Calculated properties

Task: estimate the PBE0-D3(BJ)/SMD//B3LYP-D4 result for the aqueous cleavage of the Hf-N bond of HfF3-NH2 (a cluster model of the oxidised surface of a nitride of Hf) by HF with H3O⁺ (3 further explicit waters, etchant at 1 mol/L, its parts already together, a path on which the metal first binds the new group) (remark: this method missed its lab check; the change with temperature is unreliable; the metal has fewer neighbors than in many solids, so may react far more easily than its film; the metal may hold too few waters; ωB97M-V's barriers on metals are below measured ones).
Answer: log10 of the Eyring rate per bond in s⁻¹ (80 °C, 1 mol/L of preassociated etchant) 4.9

Q: What does r²SCAN-D4/SMD//B3LYP-D4 give for the H3PO4-assisted Si(OH)3-NHSiF3 + H2O reaction (aqueous Si–N cleavage, silicon nitride cluster model) (3 further explicit waters, etchant at 1 mol/L, associative path) (remark: this method missed its lab check; the change with temperature is unreliable; ωB97M-V's Si-N barriers are far below those from measured etch rates)?
A: The log10 of the Eyring rate per bond in s⁻¹ (80 °C, 1 mol/L of etchant) is 1.5 and the log10 of the Eyring rate per bond in s⁻¹ (160 °C, 1 mol/L of etchant) is 1.5.

Task: estimate the PBE0-D3(BJ)/SMD//B3LYP-D4 result for Si(SiH3)3-Br + OH⁻ (Si-Br cleavage in water, cluster model of halogen-etched Si) (no further explicit waters, etchant at 1 mol/L, direct path with no adduct) (remark: this method missed its lab check; the change with temperature is unreliable; rough, as its top isn't a saddle; with so few waters the barrier may be far off).
Answer: log10 of the Eyring rate per bond in s⁻¹ (80 °C, 1 mol/L of etchant) 8.9

Q: What does LC-ωPBE-D3(BJ)/SMD//B3LYP-D4 give for rupture of the silicon–oxygen bond of the low-k organosilicate model compound Si(CH3)(OH)2-OSiH3 by the OH⁻ anion in an aqueous medium (4 further explicit waters, etchant at 1 mol/L, associative path) (remark: this method missed its lab check; the change with temperature is unreliable)?
A: The log10 of the Eyring rate per bond in s⁻¹ (80 °C, 1 mol/L of etchant) is 2.6.

Task: estimate the r²SCAN-D4/SMD//B3LYP-D4 result for the aqueous cleavage of the Ga-P bond of Ga(OH)2(H2O)-PH2 (a cluster model of GaP) by H3PO4 (3 further explicit waters, etchant at 1 mol/L, a path on which the metal first binds the new group) (remark: this method missed its lab check; the metal has fewer neighbors than in many solids, so may react far more easily than its film; the metal may hold too few waters; ωB97M-V's barriers on metals are below measured ones).
Answer: log10 of the Eyring rate per bond in s⁻¹ (25 °C, 1 mol/L of etchant) 3.5

Task: estimate the LC-ωPBE-D3(BJ)/SMD//B3LYP-D4 result for H3PO4-assisted hydrolysis of the Si–O bond in Si(CH3)3-OH (a low-k organosilicate cluster model) in aqueous solution (3 further explicit waters, etchant at 1 mol/L, associative path) (remark: this method missed its lab check; the change with temperature is unreliable).
Answer: log10 of the Eyring rate per bond in s⁻¹ (80 °C, 1 mol/L of etchant) -0.3 and log10 of the Eyring rate per bond in s⁻¹ (160 °C, 1 mol/L of etchant) 0.4

Q: What does DLPNO-CCSD(T)/CBS//B3LYP-D4 plus ωB97M-V/SMD solvation give for the cleavage of the Si–H bond in Si(SiH3)(OH)2-H (Si cluster model) by aqueous NH2O⁻ (3 further explicit waters, etchant at 1 mol/L, associative path) (remark: this method missed its lab check; the change with temperature is unreliable; a lower path may exist)?
A: The log10 of the Eyring rate per bond in s⁻¹ (80 °C, 1 mol/L of etchant) is 1.4.

Task: estimate the LC-ωPBE-D3(BJ)/SMD//B3LYP-D4 result for rupture of the silicon–oxygen bond of the low-k organosilicate model compound Si(CH3)(OH)2-OSiH3 by the HF2⁻ anion in an aqueous medium (2 further explicit waters, etchant at 1 mol/L, associative path) (remark: this method missed its lab check; the change with temperature is unreliable).
Answer: log10 of the Eyring rate per bond in s⁻¹ (80 °C, 1 mol/L of etchant) 2.2

Q: What does r²SCAN-D4/SMD//B3LYP-D4 give for the aqueous oxidation of the Si-Si bond of SiF3-SiH2CH3 (a cluster model of carbon-doped silicon) by H2O2 (3 further explicit waters, etchant at 1 mol/L, multistep oxidation) (remark: this method missed its lab check; the change with temperature is unreliable)?
A: The log10 of the Eyring rate per bond in s⁻¹ (80 °C, 1 mol/L of etchant) is 7.7.

Task: estimate the r²SCAN-D4/SMD//B3LYP-D4 result for aqueous Ge–H oxidation of germanium, modeled as a GeH(GeH3)(OH)-H cluster, with H2O2 as the oxidant (3 further explicit waters, etchant at 1 mol/L, multistep oxidation) (remark: this method missed its lab check; the change with temperature is unreliable; ωB97M-V's barriers for Ge and SiGe are far above those from measured etch rates).
Answer: log10 of the Eyring rate per bond in s⁻¹ (80 °C, 1 mol/L of etchant) -5.6

Q: What does ωB97M-V/C-PCM//B3LYP-D4 give for hydrolytic cleavage of the indium–nitrogen bond of the InN model compound In(OH)F(H2O)-NHIn(OH)2(H2O) by H3O⁺ in aqueous acid (3 further explicit waters, etchant at 1 mol/L, hydrolysis) (remark: this method missed its lab check; the metal has fewer neighbors than in many solids, so may react far more easily than its film; the metal may hold too few waters; ωB97M-V's barriers on metals are below measured ones; forms with a further bridge, which can be much lower, were left out)?
A: The log10 of the Eyring rate per bond in s⁻¹ (25 °C, 1 mol/L of etchant) is -2.6.

Task: estimate the LC-ωPBE-D3(BJ)/SMD//B3LYP-D4 result for the aqueous reaction of water with the InSb model cluster In(OH)2(H2O)-SbH2 that breaks the In–Sb bond (3 further explicit waters, in pure water, hydrolysis) (remark: this method missed its lab check; the change with temperature is unreliable; B3LYP-D4 and ωB97M-V disagree, so the saddle may be misplaced; the metal has fewer neighbors than in many solids, so may react far more easily than its film; the metal may hold too few waters; ωB97M-V's barriers on metals are below measured ones).
Answer: log10 of the Eyring rate per bond in s⁻¹ (80 °C, in pure water) -5.3 and log10 of the Eyring rate per bond in s⁻¹ (160 °C, in pure water) -3.5

Task: estimate the r²SCAN-D4/SMD//B3LYP-D4 result for the aqueous cleavage of the Si-O bond of Si(OH)3-OH by HF (4 further explicit waters, etchant at 1 mol/L, associative path) (remark: this method missed its lab check; the change with temperature is unreliable).
Answer: log10 of the Eyring rate per bond in s⁻¹ (80 °C, 1 mol/L of etchant) 3.6

Q: What does ωB97M-V/C-PCM//B3LYP-D4 give for the aqueous oxidation of the Si-Si bond of Si(NH2)3-SiH3 (a cluster model of silicon-rich nitride) by H2O2 (3 further explicit waters, etchant at 1 mol/L, multistep oxidation) (remark: this method missed its lab check; the change with temperature is unreliable)?
A: The log10 of the Eyring rate per bond in s⁻¹ (80 °C, 1 mol/L of etchant) is 3.5.

Task: estimate the DLPNO-CCSD(T)/CBS//B3LYP-D4 plus ωB97M-V/SMD solvation result for Si–O bond cleavage in Si(OH)3-OH via acid hydrolysis with H3O⁺ in water (no further explicit waters, etchant at 1 mol/L, associative path) (remark: this method missed its lab check; the change with temperature is unreliable; with so few waters the barrier may be far off).
Answer: log10 of the Eyring rate per bond in s⁻¹ (80 °C, 1 mol/L of etchant) 4.9 and log10 of the Eyring rate per bond in s⁻¹ (160 °C, 1 mol/L of etchant) 5.5

Task: estimate the r²SCAN-D4/SMD//B3LYP-D4 result for the aqueous cleavage of the Sn-O bond of Sn(OH)3-OZn(OH)(H2O)2 (a cluster model of an oxide of In, Ga, Zn or Sn, such as IGZO or ITO) by H3PO4 (3 further explicit waters, etchant at 1 mol/L, a path on which the metal first binds the new group) (remark: this method missed its lab check; the change with temperature is unreliable; the metal has fewer neighbors than in many solids, so may react far more easily than its film; the metal may hold too few waters; ωB97M-V's barriers on metals are below measured ones; forms with a further bridge, which can be much lower, were left out).
Answer: log10 of the Eyring rate per bond in s⁻¹ (80 °C, 1 mol/L of etchant) 6.0 and log10 of the Eyring rate per bond in s⁻¹ (160 °C, 1 mol/L of etchant) 7.4